{"formula": "scheelite-type barium tungstate", "sg": "I4₁/a", "xc": "r2SCAN0", "total magnetic moment per atom [μB per atom]": 0.00}
{"formula": "FePd₄", "sg": "I4/m", "case": "(001) surface plane", "xc": "r2SCAN", "surface energy per unit area [J m⁻²]": 1.75}